Calculated properties

Q: What does harmonic transition-state theory on RPBE//rev-vdW-DF2 give for the migration of one CH3CH(CH2)CH3 group from surface-bound Al(CH3CH(CH2)CH3)3Cl to surface-bound TaCl4 to produce Al(CH3CH(CH2)CH3)2Cl* and Ta(CH3CH(CH2)CH3)Cl4* on the Al-terminated Al3Ta(110) slab (remark: a pose with a barely broken bond is lower; the surface itself rearranges)?
A: The log10 of the reverse rate constant in s⁻¹ at 300 °C, per site at unit coverages is -0.9.

Q: What does transition-state theory on r²SCAN+rVV10 give for the reaction N-H* + MoOF4 → N-MoOF3* + HF at a full inhibitor layer of acetylacetone (enol) (bound by Hacac + NH2* → C5H7O2* + NH3; 3.4 per nm²) on amorphous Si3N4 with 4.3 NH2 and 4.3 NH per 100 Å² of surface (supercell area 1.16 nm², p_gas = 10 Pa) (remark: not checked against measurements; from a constrained structure, not a true saddle; its edge-sharing tetrahedra may be unusually reactive; one patch of a glass that a learned potential made; the slab has a lower form; with estimated vibrations)?
A: The Arrhenius activation energy of the reaction from the adsorbed state at 400 °C is 1.81 eV, the log10 A (s⁻¹), reaction from the adsorbed state, 400 °C is 13.2, the base-10 logarithm of the unimolecular rate constant from the adsorbed state in s⁻¹ at 400 °C is -0.3, the log10 of the reverse rate constant in s⁻¹ at 400 °C is 11.6 and the decadic logarithm of the reaction probability per incident molecule at 400 °C is -7.2.